Compound & Symmetry & System & Functional & Remark & Defect formation enthalpy ΔH$_{f}$ [eV] \\
\hline
AlIn$_{3}$P$_{2}$Sb$_{2}$ & R3m & In$_{\mathrm{P}}^{×}$ (next to 3 Al and 1 In), 32-atom cell, from the pure elements & DFT-PBEsol & doubtful & 1.78 \\
Ni$_{2}$Pt & P-3m1 & Ni$_{\mathrm{Pt}}^{×}$, 27-atom cell, Pt-rich & DFT-PBE & - & 0.02 \\
Cu$_{2}$SrSb$_{2}$ & P4/nmm & Cu$_{\mathrm{Sb}}^{×}$ (5-fold site), 30-atom cell, from the pure elements & PET-MAD-S 1.6 (machine-learned potential) & - & 2.02 \\
ZrO2 & Pca21 & neutral O interstitial, 24-atom cell, Zr-rich & optB88-vdW & doubtful: it includes the strain energy of another functional's geometry & 7.12 \\
α-Ga$_{4}$GeO$_{8}$ & - & Va$_{\mathrm{Ga}}^{×}$ (6-fold site), 26-atom cell, from the pure elements & DFT-PBEsol & doubtful: it includes the strain energy of another functional's geometry & 9.84 \\
M'-type yttrium orthotantalate & - & Va$_{\mathrm{Y}}^{×}$, 24-atom cell, from the pure elements & DFT-PBE & - & 14.19 \\
GeBiSb$_{3}$Se$_{7}$ & P3m1 & Va$_{\mathrm{Se}}^{×}$ (site 5 of 7), 36-atom cell, from the pure elements & DFT (LDA) & doubtful: it includes the strain energy of another functional's geometry & 2.26 \\
HgBa & Pm-3m & Va$_{\mathrm{Hg}}^{×}$, 32-atom cell, Ba-rich & vdW-DF2 & doubtful: it includes the strain energy of another functional's geometry & 0.69 \\